crystal & space group & theory & result & experiment \\
\hline
tetragonal MgGa$_{2}$SnN$_{4}$ & I$\bar{4}$2m & r2SCAN+rVV10 & calculated density 5.63 g/cm³; signed distance to the hull of all other phases (positive above) 44 meV/atom; cohesive energy E$_{c}$ 4.41 eV/atom & - \\
triclinic NaMn$_{2}$O$_{4}$ & P$\bar{1}$ & r2SCAN+U & calculated density 3.99 g/cm³; signed distance to the hull of all other phases (positive above) 24 meV/atom & - \\
tetragonal YNiBiO & P4/nmm & r²SCAN & calculated density 8.16 g/cm³; signed distance to the hull of all other phases (positive above) 168 meV/atom; cohesive energy E$_{c}$ 5.15 eV/atom; total DOS at the Fermi energy 0.51 per eV per atom & - \\
FeB-type hafnium monosilicide & - & GGA-PBEsol & calculated density 10.28 g/cm³; signed distance to the hull of all other phases (positive above) -78 meV/atom; total DOS at the Fermi energy 0.20 per eV per atom & density 10.28 g/cm³ (X-ray) \\
hexagonal GaZr$_{6}$N$_{4}$ & P6$_{3}$/mmc & r²SCAN & calculated density 6.96 g/cm³; signed distance to the hull of all other phases (positive above) 97 meV/atom; cohesive energy E$_{c}$ 6.61 eV/atom; total DOS at the Fermi energy 0.39 per eV per atom & - \\
orthorhombic Ca$_{4}$Fe$_{2}$O$_{7}$ & Cmce & r²SCAN & calculated density 3.91 g/cm³; signed distance to the hull of all other phases (positive above) 42 meV/atom; cohesive energy E$_{c}$ 5.51 eV/atom & - \\
Sr2AlSbO6 & I4/m & r²SCAN & calculated density 5.94 g/cm³; signed distance to the hull of all other phases (positive above) -28 meV/atom; cohesive energy E$_{c}$ 5.46 eV/atom & - \\
rhombohedral cobalt diperchlorate & R$\bar{3}$ & r2SCAN+rVV10 & calculated density 3.11 g/cm³; signed distance to the hull of all other phases (positive above) 195 meV/atom; cohesive energy E$_{c}$ 2.96 eV/atom & Co(ClO4)2 (R-3m): density 2.95 g/cm³ \\
tetragonal Cu$_{16}$Cd$_{8}$Sn$_{7}$GeTe$_{32}$ & I$\bar{4}$2m & r2SCAN+rVV10 & calculated density 6.04 g/cm³; signed distance to the hull of all other phases (positive above) 14 meV/atom; cohesive energy E$_{c}$ 3.11 eV/atom & - \\
glaserite-type K3Na(SeO4)2 & P-3m1 & r2SCAN+rVV10 & calculated density 3.29 g/cm³; signed distance to the hull of all other phases (positive above) -8 meV/atom; cohesive energy E$_{c}$ 3.88 eV/atom & - \\
triclinic Cu$_{8}$Sn$_{3}$MoS$_{12}$ & P1 & B3LYP & calculated density 4.40 g/cm³; signed distance to the hull of all other phases (positive above) 40 meV/atom & - \\
La27MnIr17 & P1 & r²SCAN & calculated density 9.68 g/cm³; signed distance to the hull of all other phases (positive above) 38 meV/atom; cohesive energy E$_{c}$ 5.80 eV/atom; total DOS at the Fermi energy 0.76 per eV per atom & - \\